With r²SCAN, we obtain for the ScWSi (10-10) surface (P-62m) a surface energy γ of 2.12 J m⁻².